First-principles data

At the r2SCAN shifted to the HSE06 gap level, O4 Pu1 Sr1 in C2/m shows a refractive index along c* at a wavelength of 589 nm of 2.53, a n (E ∥ a, λ = 589 nm) of 2.87 and a nb(589 nm) of 3.65.
According to r2SCAN+rVV10 shifted to the HSE06 gap, Cs1 Pr1 Se4 Ti1 in P2_1/m has a RI at 589 nm (close to the ab-plane normal) of 2.53, a nb(589 nm) of 2.69 and a RI at 589 nm (vibration direction 3° from a) of 2.73.
At the r2SCAN shifted to the HSE06 gap level, Ba1 Bi1 Cl1 O2 in Cmcm shows a n (E ∥ a, λ = 589 nm) of 2.03, a nb(589 nm) of 1.96 and an index of refraction for c-polarized light (589 nm) of 2.08.
At the r2SCAN shifted to the HSE06 gap level, CsBa2ReO6 in R-3 shows an ordinary refractive index at 589 nm of 2.16 and an index of refraction for c-polarized light (589 nm) of 2.18.
At the r2SCAN+U shifted to the HSE06 gap level, Cl4 Fe1 Na2 in Pbam shows a n (E ∥ a, λ = 589 nm) of 1.73, a nb(589 nm) of 1.75 and an index of refraction for c-polarized light (589 nm) of 1.75.
According to r2SCAN shifted to the HSE06 gap, sodium yttrium carbonate in C2/c has a RI at 589 nm (vibration direction 36° from a) of 1.52, a refractive index at 589 nm at 52° to the c axis of 1.67 and a nb(589 nm) of 1.72.
At the r2SCAN+U+rVV10 shifted to the HSE06 gap level, Mn1 Mo2 O8 in P-1 shows a refractive index at 589 nm at 52° to the c axis of 2.21, a RI at 589 nm (vibration direction 42° from a) of 2.42 and a n(589 nm) at 13° from the b axis of 2.54.
At the r2SCAN+rVV10 shifted to the HSE06 gap level, C12H28BrN in I-4 shows an ordinary refractive index at 589 nm of 1.62 and an index of refraction for c-polarized light (589 nm) of 1.61.